Within PET-MAD-S 1.6 (machine-learned potential), Ba2LuO6P (Fm-3m, #225) ((001) biaxial strain, ε = -0.8%) (remark: without LO-TO splitting) is found to have a highest zone-center phonon frequency of 770 cm⁻¹. barium metaniobate (C2/m, #12) was studied in SOGGA (remark: without LO-TO splitting), where its highest zone-center phonon frequency equals 840 cm⁻¹. Within GGA-PBEsol, CoHfZn (Cmcm, #63) (ε = +1.5% along [100], all other strain components zero) (remark: without LO-TO splitting) is found to have a highest zone-center phonon frequency of 262 cm⁻¹. FO2Pt (C222_1, #20) was studied in GGA-PBEsol (remark: without LO-TO splitting), where its highest zone-center phonon frequency equals 969 cm⁻¹.